Simulation summary

| Compound | System | Theory | Result |
|---|---|---|---|
| the second transition state in the aqueous cleavage of the Hf-O bond of HfF3-OSi(OH)3 (a cluster model of a silicate of Hf) by HF | 3 further explicit waters, etchant at 1 mol/L, a path on which the metal first binds the new group; at this point: H transfer | ωB97M-V/SMD//B3LYP-D4 | Wiberg bond index (WBI) for the Hf-O bond to the departing group 0.65; intrinsic atomic orbital partial charge on the central hafnium atom 1.88 e; IAO charge q(O) of the leaving atom -0.99 e |
| intermediate in the aqueous cleavage of the Hf-O bond of Hf(OH)3-OAl(OH)2(H2O) (a cluster model of doped or mixed HfO2) by HCl | 3 further explicit waters, etchant at 1 mol/L, its parts already together, a path on which the metal first binds the new group; at this point: with the bond whole and a new group other than water on the metal | ωB97M-V/SMD//B3LYP-D4 | Wiberg bond index (WBI) for the Hf-O bond to the departing group 0.43; intrinsic atomic orbital partial charge on the central hafnium atom 1.63 e; IAO charge q(O) of the leaving atom -0.84 e; Wiberg bond order of the new Hf–Cl bond 0.73 |
| Hf(OH)3–OSi(OH)3 in an aqueous environment | before the bond indicated by the dash is attacked | ωB97M-V/SMD//B3LYP-D4 | Wiberg bond index (WBI) for the Hf-O bond to the departing group 0.79; intrinsic atomic orbital partial charge on the central hafnium atom 1.90 e; IAO charge q(O) of the leaving atom -0.96 e; highest occupied molecular orbital (HOMO) energy -11.060 eV; E_LUMO (possibly a diffuse state) 0.476 eV |
| second transition state in the aqueous cleavage of the Hf-O bond of Hf(OH)3-OAl(OH)2(H2O) (a cluster model of doped or mixed HfO2) by H2O2 (keeping its O-O bond) | 3 further explicit waters, etchant at 1 mol/L, a path on which the metal first binds the new group; at this point: H transfer | ωB97M-V/SMD//B3LYP-D4 | Wiberg bond index (WBI) for the Hf-O bond to the departing group 0.40; intrinsic atomic orbital partial charge on the central hafnium atom 1.72 e; IAO charge q(O) of the leaving atom -0.88 e |
| 2nd TS of Hf-O scission in HfO2 wet etching (etchant NH3, water solvent, cluster model Hf(OH)3-OHf(OH)3) | 3 further explicit waters, etchant at 1 mol/L, a path on which the metal first binds the new group; at this point: Hf-O breaks | ωB97M-V/SMD//B3LYP-D4 | Wiberg bond index (WBI) for the Hf-O bond to the departing group 0.06; intrinsic atomic orbital partial charge on the central hafnium atom 1.79 e; IAO charge q(O) of the leaving atom -0.87 e |
| the third transition state in the aqueous cleavage of the Hf-O bond of Hf(OH)3-OHf(OH)3 (a cluster model of HfO2) by NH2OH (by its O) | 3 further explicit waters, etchant at 1 mol/L, a path on which the metal first binds the new group; at this point: Hf-O breaks | ωB97M-V/SMD//B3LYP-D4 | Wiberg bond index (WBI) for the Hf-O bond to the departing group 0.06; intrinsic atomic orbital partial charge on the central hafnium atom 1.76 e; IAO charge q(O) of the leaving atom -0.85 e |
| second transition state in the aqueous cleavage of the Hf-O bond of Hf(OH)3-OHf(OH)3 (a cluster model of HfO2) by NH2OH (by its O) | 3 further explicit waters, etchant at 1 mol/L, a path on which the metal first binds the new group; at this point: H transfer | ωB97M-V/SMD//B3LYP-D4 | Wiberg bond index (WBI) for the Hf-O bond to the departing group 0.47; intrinsic atomic orbital partial charge on the central hafnium atom 1.70 e; IAO charge q(O) of the leaving atom -0.86 e |
| transition state in the aqueous cleavage of the Hf-O bond of Hf(OH)3-OHf(OH)3 (a cluster model of HfO2) by water (helped by NH3) | 3 further explicit waters, etchant at 1 mol/L, hydrolysis; at this point: Hf-O breaks | ωB97M-V/SMD//B3LYP-D4 | Wiberg bond index (WBI) for the Hf-O bond to the departing group 0.07; intrinsic atomic orbital partial charge on the central hafnium atom 1.77 e; IAO charge q(O) of the leaving atom -0.86 e |
| fourth intermediate in the aqueous cleavage of the Hf-O bond of Hf(OH)3-OZr(OH)3 (a cluster model of doped or mixed HfO2) by H2O2 (keeping its O-O bond) | 3 further explicit waters, etchant at 1 mol/L, a path on which the metal first binds the new group; at this point: with the bond whole and a new group other than water on the metal | ωB97M-V/SMD//B3LYP-D4 | Wiberg bond index (WBI) for the Hf-O bond to the departing group 0.21; intrinsic atomic orbital partial charge on the central hafnium atom 1.68 e; IAO charge q(O) of the leaving atom -0.68 e |
| transition state in the aqueous cleavage of the Hf-O bond of Hf(OH)3-OAl(OH)2(H2O) (a cluster model of doped or mixed HfO2) by acid hydrolysis with H3O⁺ | 3 further explicit waters, etchant at 1 mol/L, hydrolysis; at this point: Hf-O breaks | ωB97M-V/SMD//B3LYP-D4 | Wiberg bond index (WBI) for the Hf-O bond to the departing group 0.11; intrinsic atomic orbital partial charge on the central hafnium atom 1.79 e; IAO charge q(O) of the leaving atom -0.91 e |
| second intermediate in the aqueous cleavage of the Hf-O bond of Hf(OH)3-OY(OH)2(H2O) (a cluster model of doped or mixed HfO2) by HF2⁻ | 3 further explicit waters, etchant at 1 mol/L, a path on which the metal first binds the new group; at this point: with the bond whole and a new group other than water on the metal | ωB97M-V/SMD//B3LYP-D4 | Wiberg bond index (WBI) for the Hf-O bond to the departing group 0.23; intrinsic atomic orbital partial charge on the central hafnium atom 1.73 e; IAO charge q(O) of the leaving atom -0.69 e; Wiberg bond order of the new Hf–F bond 0.60 |
| second transition state in the aqueous cleavage of the Hf-O bond of Hf(OH)3-OHf(OH)3 (a cluster model of HfO2) by H2O2 (keeping its O-O bond) | 3 further explicit waters, etchant at 1 mol/L, a path on which the metal first binds the new group; at this point: H transfer | ωB97M-V/SMD//B3LYP-D4 | Wiberg bond index (WBI) for the Hf-O bond to the departing group 0.45; intrinsic atomic orbital partial charge on the central hafnium atom 1.72 e; IAO charge q(O) of the leaving atom -0.82 e |
| second transition state in the aqueous cleavage of the Hf-O bond of Hf(OH)3-OHf(OH)3 (a cluster model of HfO2) by HO2⁻ (keeping its O-O bond) | 3 further explicit waters, etchant at 1 mol/L, a path on which the metal first binds the new group; at this point: H transfer | ωB97M-V/SMD//B3LYP-D4 | Wiberg bond index (WBI) for the Hf-O bond to the departing group 0.45; intrinsic atomic orbital partial charge on the central hafnium atom 1.70 e; IAO charge q(O) of the leaving atom -0.82 e |
| intermediate in the aqueous cleavage of the Hf-O bond of Hf(OH)3-OHf(OH)3 (a cluster model of HfO2) by HF with H3O⁺ | 3 further explicit waters, etchant at 1 mol/L, its parts already together, a path on which the metal first binds the new group; at this point: with the bond whole and a new group other than water on the metal | ωB97M-V/SMD//B3LYP-D4 | Wiberg bond index (WBI) for the Hf-O bond to the departing group 0.45; intrinsic atomic orbital partial charge on the central hafnium atom 1.77 e; IAO charge q(O) of the leaving atom -0.81 e; Wiberg bond order of the new Hf–F bond 0.68 |
| third transition state in the aqueous cleavage of the Hf-O bond of Hf(OH)3-OZr(OH)3 (a cluster model of doped or mixed HfO2) by HF2⁻ | 3 further explicit waters, etchant at 1 mol/L, a path on which the metal first binds the new group; at this point: 2 H transfers | ωB97M-V/SMD//B3LYP-D4 | Wiberg bond index (WBI) for the Hf-O bond to the departing group 0.53; intrinsic atomic orbital partial charge on the central hafnium atom 1.79 e; IAO charge q(O) of the leaving atom -0.85 e |
| first intermediate in the aqueous cleavage of the Hf-O bond of Hf(OH)3-OY(OH)2(H2O) (a cluster model of doped or mixed HfO2) by HF2⁻ | 3 further explicit waters, etchant at 1 mol/L, a path on which the metal first binds the new group; at this point: with the bond whole and a new group other than water on the metal | ωB97M-V/SMD//B3LYP-D4 | Wiberg bond index (WBI) for the Hf-O bond to the departing group 0.45; intrinsic atomic orbital partial charge on the central hafnium atom 1.71 e; IAO charge q(O) of the leaving atom -0.82 e; Wiberg bond order of the new Hf–F bond 0.58 |
| first intermediate in the aqueous cleavage of the Hf-O bond of Hf(OH)3-OAl(OH)2(H2O) (a cluster model of doped or mixed HfO2) by HF2⁻ | 3 further explicit waters, etchant at 1 mol/L, a path on which the metal first binds the new group; at this point: with the bond whole and a new group other than water on the metal | ωB97M-V/SMD//B3LYP-D4 | Wiberg bond index (WBI) for the Hf-O bond to the departing group 0.39; intrinsic atomic orbital partial charge on the central hafnium atom 1.79 e; IAO charge q(O) of the leaving atom -0.86 e; Wiberg bond order of the new Hf–F bond 0.67 |
| the transition state in the aqueous cleavage of the Hf-O bond of Hf(OH)2F-OHf(OH)3 (a cluster model of HfO2) by acid hydrolysis with H3O⁺ | 3 further explicit waters, etchant at 1 mol/L, hydrolysis; at this point: Hf-O breaks | ωB97M-V/SMD//B3LYP-D4 | Wiberg bond index (WBI) for the Hf-O bond to the departing group 0.07; intrinsic atomic orbital partial charge on the central hafnium atom 1.87 e; IAO charge q(O) of the leaving atom -0.81 e |
| transition state 3 of the Hf(OH)3-OHf(OH)3 + HF2⁻ reaction in water (Hf–O scission pathway, cluster model of HfO2) | 2 further explicit waters, etchant at 1 mol/L, a path on which the metal first binds the new group; at this point: Hf-F forms | ωB97M-V/SMD//B3LYP-D4 | Wiberg bond index (WBI) for the Hf-O bond to the departing group 0.48; intrinsic atomic orbital partial charge on the central hafnium atom 1.83 e; IAO charge q(O) of the leaving atom -0.82 e; Wiberg index for the partially formed Hf-F bond 0.06 |
| the fourth transition state in the aqueous cleavage of the Hf-O bond of HfF3-OSi(OH)3 (a cluster model of a silicate of Hf) by HF | 3 further explicit waters, etchant at 1 mol/L, a path on which the metal first binds the new group; at this point: Hf-O breaks | ωB97M-V/SMD//B3LYP-D4 | Wiberg bond index (WBI) for the Hf-O bond to the departing group 0.13; intrinsic atomic orbital partial charge on the central hafnium atom 1.90 e; IAO charge q(O) of the leaving atom -0.90 e |